Computed values

crystal, symmetry, system, method, work function [eV]
CuMnZr₂ (110), "P4/mmm, No. 123", thickness t = 9.0 Å, GGA-PBEsol, 4.11
AgRuScY (110), "P4mm, No. 99", thickness t = 7.0 Å, HSE12s+SOC, 3.59
Co3AgCu3, R3m, "(11-20) surface, 6.4 Å film", MS-PBEl, 4.23
TaNbCrFe, P4mm, "(110) surface, 6.5 Å film", GGA-PBEsol, 4.59
Zn₂Zr₃La₂, -, "(112̄0) thin film, approximately 8 Å thick, indexed in the ordered unit cell, with Lu on the outermost La sites", r²SCAN, 3.58
Nb3WCN3, P3m1, "(11-20) surface, 7.3 Å film", vdW-DF, 3.86
V4ZnC2S, P-6m2, "(11-20) surface, 6.0 Å film", r²SCAN, 4.08
Sn₃AlCa₄ (101), "I4/mcm, No. 140", thickness t = 8.0 Å, DFT-LDA, 3.43
Au₄Ti (101), "I4/m, No. 87", thickness t = 16.9 Å, GGA-PBEsol, 5.15
CuPd₂Fe (100), "I4/mmm, No. 139", thickness t = 7.8 Å, TASK, 4.05
AlCu₃La₂ (101̄0), "P6₃/mmc, No. 194", thickness t = 14.4 Å, GGA-PBEsol, 2.39
Hf6CN2, P-31m, "(11-20) surface, 11.1 Å film", rev-vdW-DF2, 3.44